DFT results

compound & space group & case & functional & remark & result \\
\hline
YWN3 & Ama2 & - & r2SCAN+rVV10 & doubtful: it includes the strain energy of another functional's geometry & formation enthalpy -1.24 eV per atom \\
ZnCa$_3$O & Pm$\bar{3}$m, No. 221 & - & MACE-MPA-0 (machine-learned potential) & - & aggregate compressional wave velocity V$_P$ 5.234 km s⁻¹; polycrystalline transverse sound velocity 3.026 km s⁻¹; elastic Debye temperature θ$_D$ 352.6 K \\
LuNa$_3$BrCl$_5$ & P1, No. 1 & - & PET-MAD-S 1.6 (machine-learned potential) & - & bulk modulus K 21 GPa \\
RhAsSe & P2$_1$3, No. 198 & at 10 GPa & PET-OMat-S (machine-learned potential) & without LO-TO splitting & top zone-centre optical mode 297 cm^-1 \\